Computed values

a shorted capacitor of wurtzite Zn0.67Mg0.33O (0001) between Ti-ended TiC(111) electrodes (8 cation planes thick, ordered alloy with zigzag chains of the rarer cation, rock-salt TiC strained to fit the film, single domain) was studied in r2SCAN+rVV10 (remark: this method missed its lab check; the electrode is strained by up to 6.1%; an interface reacted; carriers spilled into the film in r2SCAN+rVV10, so barriers and fields reflect a pinned band edge, not the interface; includes any change in the interface's bonding), where its electron barrier with polarization pointing away from the electrode minus that with it pointing toward the electrode equals -1.26 eV and its effective interfacial screening length equals -0.063 Å. the first transition state in the aqueous cleavage of the Si-Ge bond of SiH(GeH3)2-GeH3 (a cluster model of SiGe) by water (helped by H3PO4) (3 further explicit waters, etchant at 1 mol/L, direct path with no adduct; at this point: Si-O forms, Si-Ge breaks and 2 H transfers) was studied in B3LYP-D4/C-PCM, where its r(Si–Ge_leaving) equals 3.210 Å, its magnitude of the unstable-mode frequency equals 68 1/cm, its interatomic distance r(Si-O) for the developing bond equals 1.744 Å and its angle of the bond being formed to the leaving-group bond equals 175 degrees. Within r2SCAN+rVV10, a surface Ga atom (bonded to 4 O; 1.7 Å below the adsorbate-free surface's top heavy atom) beside the adsorbed product of the step O-In(acac)2* + H2O → O-In(OH)(acac)* + Hacac (earlier: In(acac)3 binds at O-H and loses acac as Hacac) on OH-terminated amorphous InGaZnO4 (6.9 OH nm⁻²) (coverage 0.86 per nm²) (remark: one small patch, and a learned potential made the glass; the surface is metastable, as it has a lower form; the product may have lower forms) is found to have a minimum bond distance r_min(Ga–O) of 1.82 Å and a distance from Ga to its farthest bonded O neighbor of 1.88 Å. attack by H2O2, with retention of its O–O bond, that ruptures the Sn–O bond of a Sn(OH)2F-OSn(OH)3 cluster representing SnO2 in aqueous medium (3 further explicit waters, etchant at 1 mol/L, a path on which the metal first binds the new group) was studied in r2SCAN-D4/SMD//B3LYP-D4 (remark: this method missed its lab check; the metal has fewer neighbors than in many solids, so may react far more easily than its film; the metal may hold too few waters; ωB97M-V's barriers on metals are below measured ones; forms with a further bridge, which can be much lower, were left out), where its Gibbs energy of activation at 25 °C taken as the largest increase from the reactants or any preceding minimum equals 49.2 kJ mol⁻¹ and its common logarithm of the transition-state theory (TST) rate per bond per second in 1 molar etchant at 25 °C equals 4.2.